Fe2VTe3 (P21/m) / r2SCAN+rVV10 / volume 24 Å³ per atom